Simulation summary

HSE06 on r2SCAN geometries predicts that an O atom (bonded to 1 In, 1 Ga and 2 Zn; to 1 In, 1 Ga and 1 Zn without the defect; 3.40 Å from the defect) at interstitial H (charge +1; as a hydroxyl; nearest metals In at 2.7 Å, Zn at 2.8 Å, In at 2.8 Å, In at 3.1 Å and In at 3.1 Å) in amorphous InGaZnO4 (cooled at 270 K/ps) (remark: such values missed their lab check; a learned potential made the glass; includes a lasting rearrangement of the glass) has a nuclear quadrupole coupling constant C_Q of ¹⁷O of 3.54 MHz.
DFT-r2SCAN predicts that the fluorine-tin pair (FO–SnSi) in quartz (SiO2) (P3221, trigonal) (charge +1, C1 symmetry, atom: the defect's F, with 1 Si as neighbours) has a highest local vibrational mode (LVM) frequency with only this atom allowed to move of 690 cm^-1, a middle principal Einstein frequency of the atom with the rest of the lattice held fixed of 231 cm^-1 and an Einstein wavenumber along the softest principal axis (all other atoms fixed) of 220 cm^-1.
r2SCAN+rVV10 gives zb-AlN:Mg,Ta with Mg on 16.7% and Ta on 8.33% of cation sites (zero external stress, random alloy modelled by one Al36Mg8Ta4N48 SQS) an average AIM (Bader) charge of Al of 2.49 e, an average AIM (Bader) charge of Ta of 2.47 e, an average AIM (Bader) charge of Mg of 1.69 e and an average AIM (Bader) charge of N of -2.35 e.
optB88-vdW//rev-vdW-DF2 predicts that the reaction O2* → 2 O* on Ru(0001) precovered with 2.9 C2H5 per nm² (1.02 nm² cell) (remark: the same calculation in rev-vdW-DF2 missed its lab check on clean surfaces' barriers; the layer rearranges into a higher form than its reference, and a lower one may exist; the search may have missed a lower arrangement of the layer; no saddle, as the path falls straight to the products) has an energy of the highest point on the proposed reaction path with respect to the isolated adsorbed products of 3.83 eV.
DFT-HSE06 predicts that a vacancy of O in rutile SnO2 (P42/mnm) (charge +1, spin 1/2, about C2v symmetry, nucleus: O with 3 Sn at 2.05 to 2.12 Å, 2.05 Å from the atom with the most spin) has a PAW-sphere p spin population of the atom of 0.049 electrons.
DFT-PBEsol gives Σ3 [1-10] asymmetric tilt grain boundary with (441)/(225) boundary planes in fcc Rh (remark: not checked against measurements) a separation work of 4.96 J/m².
r2SCAN+rVV10//rev-vdW-DF2 predicts that ligand dissociation on Al/Ir-terminated IrAl(110) (*Ir(cyclo[CCHCHCHCH])(CO)2 → *Ir(CO)2 + *cyclo[CCHCHCHCH]) (remark: this method puts whole depositions too far uphill) has a ΔEr (each adsorbed species calculated separately) of 0.57 eV.
DD-RSH-CAM gives interstitial C in wurtzite AlN (P63mc) (remark: a lower state may be missing; this method missed its lab check) a (2+/4+) thermodynamic transition level above the valence band edge of 1.30 eV, a (2+/4+) thermodynamic transition level below the conduction band edge of 5.09 eV, a (1+/2+) thermodynamic transition level above the valence band edge of 2.71 eV, a (1+/2+) thermodynamic transition level below the conduction band edge of 3.69 eV, a (0/1+) thermodynamic transition level above the valence band edge of 3.51 eV and a (0/1+) thermodynamic transition level below the conduction band edge of 2.89 eV.
DFT-r2SCAN gives an O atom (bonded to 4 Zn; 2.63 Å from the defect) at interstitial H (charge -1; as H on metal; nearest metals Ga at 1.6 Å, Zn at 2.0 Å, Zn at 2.1 Å, Zn at 3.2 Å and Zn at 3.3 Å) in a-InGaZnO (In:Ga:Zn = 1:3:6) (remark: not checked against measurements; a learned potential made the glass; usually not the lowest form at this charge; without the cell's charged background, about 0.2 eV higher per unit of positive charge; with the core hole its sign may differ) an initial-state O 1s core-level binding energy shift relative to the O average in the defect-free film of 0.12 eV and an initial-state oxygen 1s core-electron binding energy minus that of the same atom without the defect of -0.32 eV.
ωB97M-V//ωB97X-D3(BJ) predicts that gaseous tBu-amd (name: the neutral radical of the N,N'-di-tert-butylacetamidinato ligand) has an energy of the rearranged cation relative to the cation at the neutral geometry of -3.57 eV and an anion relaxation energy (E_relaxed − E_neutral geometry) of -0.13 eV.
RPBE on rescaled PBEsol geometries predicts that cleavage through a sheet of Ge on Co sites in the (0001) plane of Co (P63/mmc, hexagonal) (germanium sheet concentration 4.78/nm², equivalent to 1 in every 4 primitive planar cells, neutral supercell, split at an interlayer distance of 1.98 Å) (remark: not checked against measurements) has a Griffith work of fracture after relaxation (both fracture surfaces together) of 3.01 J/m².
DFT-HSE06 predicts that LuNi2 Laves phase (Fd-3m, cubic) (after r2SCAN structural relaxation) has a ρ₀λ product (constant mean free path approximation) of 16.6 ×10⁻¹⁶ Ω m².
HSE06//r2SCAN+rVV10 predicts that the removal of one surface atom as SiH3(g) on 4H-SiC(0001), with one H on each top Si atom, after adsorbing 8.1 H per nm² (0.98 nm² cell) (remark: not checked against measurements; a rebuilt layer, which a real surface needn't reach; an upper bound; on the hexagonally stacked one of this polytype's two terraces) has a removal energy of the most easily removed site found, with surface species providing any ligands of 3.11 eV.
HSE06 on r2SCAN geometries gives an O atom (of a hydroxyl; neighbours Ga at 1.95 Å (which has 4 O), Zn at 1.96 Å (4 O), In at 2.43 Å (5 O); H at 1.082 Å; 1.08 Å from the defect) at interstitial H (charge -1; as a hydroxyl; nearest metals Zn at 2.4 Å, Ga at 2.5 Å, In at 2.6 Å, In at 2.7 Å and In at 2.8 Å) in a-InGaZnO (In:Ga:Zn = 5:1:3) (remark: such values missed their lab check; a learned potential made the glass; metals trap two of the electrons, and in HSE06 such forms are almost never as stable as charge +1; the sign means little, as η is near 1) a nuclear quadrupole coupling constant C_Q of ¹⁷O of 1.78 MHz and an EFG asymmetry parameter η of 0.67.
LDA on rescaled PBEsol geometries predicts that the step along [001] on the (110) surface of RuAl (Pm-3m, cubic) (unreconstructed monolayer-high step on vicinal (430) with 14.7 Å wide terraces, second most favorable edge termination in PBEsol at the midpoint of the chemical potential range, 8-fold Ru as its least coordinated atom, Al-deficient by 0.5 atoms per step repeat compared with bulk plus terraces) (remark: such dipoles came out smaller than the few measured ones) has a step dipole moment per repeat unit (positive when it reduces the work function) of 0.121 D.
transition-state theory on HSE06-D3(BJ)//r2SCAN+rVV10 predicts that SiH2I2 adsorbed on amorphous Si3N4 film surface with NH2 and NH site densities of 4.3 and 4.3 nm⁻², respectively (1.16 nm² of surface per supercell) (remark: not checked against measurements; one patch of a glass that a learned potential made; the adsorbed molecule has a nearly broken bond; the slab has a lower form) has an Arrhenius Ea for molecular desorption at 250 °C of 1.21 eV, a log10 k_des (k_des in s⁻¹) for desorption of the intact molecule at 150 °C of 3.3, a log10 k_des (k_des in s⁻¹) for desorption of the intact molecule at 250 °C of 6.0, a log10 k_des (k_des in s⁻¹) for desorption of the intact molecule at 350 °C of 7.9 and a log10 k_des (k_des in s⁻¹) for desorption of the intact molecule at 450 °C of 9.2.
DFT-r2SCAN gives an O atom (bonded to 2 In, 1 Ga and 1 Zn; 3.89 Å from the defect) at interstitial H (charge -1; as H on metal; nearest metals In at 1.8 Å, Zn at 2.0 Å, In at 2.8 Å, In at 2.9 Å and Ga at 2.9 Å) in a-InGaZnO (In:Ga:Zn = 2:1:1) (remark: such values missed their lab check; a learned potential made the glass; usually not the lowest form at this charge) a nuclear quadrupole coupling constant C_Q of ¹⁷O of 2.66 MHz and an EFG asymmetry parameter η of 0.76.
scalar-relativistic r2SCAN gives an isolated neutral Al–Te atom pair (stationary Al atom bombarded by Te at the stated lab energy, classical treatment, repulsive wall only, lowest state found) (remark: not checked against measurements) a Sn at 573 eV of 660 eV Å², a Sn at 1719 eV of 1170 eV Å², a Sn at 5729 eV of 2000 eV Å² and a Sn at 17187 eV of 2830 eV Å².
DFT-r2SCAN predicts that cleavage on the (100) plane of CoSi2 (Fm-3m, cubic) (fluorite structure, cleaved between atomic planes 1.33 Å apart, one face Co-terminated and the other Si-terminated) (remark: r2SCAN probably overstates the clean faces' magnetism) has a decohesion stress at 0.15 Å opening without atomic relaxation of 16.6 GPa, a decohesion stress at 0.3 Å opening without atomic relaxation of 25.7 GPa, a decohesion stress at 0.45 Å opening without atomic relaxation of 30.0 GPa, a decohesion stress at 0.6 Å opening without atomic relaxation of 30.9 GPa, a decohesion stress at 0.8 Å opening without atomic relaxation of 29.6 GPa and a decohesion stress at 1.05 Å opening without atomic relaxation of 26.5 GPa.
r2SCAN+rVV10 predicts that one iron atom on a free-standing graphene sheet with a 21.8° tilt boundary of 5- and 7-membered carbon rings (remark: this method missed its lab check) has a binding energy at the most stable site, relative to the free atom (positive = bound) of 1.16 eV, a penetration transition-state energy vs. free atom of 2.96 eV, a relative energy of the deepest site (zero: Fe atom in its bulk) of 3.73 eV, an energy of the penetration transition state referenced to bulk Fe of 7.85 eV, an energy at the most stable site relative to an adatom on the pristine sheet of -0.50 eV and a saddle-point energy for permeation through the sheet, relative to an adatom on the pristine sheet of 3.63 eV.
ωB97M(2)//PBE0-D3(BJ) gives the gas-phase reaction Si(NEt2)4 + HF → SiF(NEt2)3 + HNEt2 (remark: not checked against measurements) an enthalpy change of the reaction at 298 K of -100.1 kJ/mol.
rev-vdW-DF2//r2SCAN+rVV10 predicts that the reaction Zr(NMe2)4 → Zr(NMe2)3* + NMe2* (Zr(NMe2)4 = tetrakis(dimethylamido)zirconium) at a full inhibitor layer of bis(dimethylamino)dimethylsilane (bound by SiMe2(NMe2)2 → SiC4H12N* + C2H6N*; 1.3 per nm²) on clean tungsten (110) surface (1.48 nm² of surface per supercell) (remark: not checked against measurements; a product has no bond to the surface, and might desorb; includes a rearrangement of the surface; the inhibitors move aside, over an unknown barrier) has a reaction energy to the adsorbed products, relative to the separated reactants of -0.59 eV.
rev-vdW-DF2 predicts that the band of the Ge-H stretch of GeH bonded to Ge and Si (one mode per cell) at the reacting site after the step GeH3* → GeH* + H2(g) (at the two atoms of one dimer (Ge-GeH3 and Ge-H)) on otherwise H-passivated Si(001)-(2×1) surface (computational cell 2.4 nm² in area) (remark: the product may have lower forms) has a bond length averaged over the stretching bonds of 1.623 Å.
CCSD(T)//ωB97X-D3(BJ) gives the gas-phase ion-pair formation e⁻ + MeNHNH2 → NH2NHCH2⁺ + H⁻ + e⁻ (parent molecule: methylhydrazine) (remark: not checked against measurements) a minimum energy thermochemically required for the reaction at 0 K of 9.15 eV.